Calculated properties

formula; space group; functional; volume [Å^3/atom]
In4AuCs; P4/nmm, tetragonal; r2SCAN+rVV10; 30.1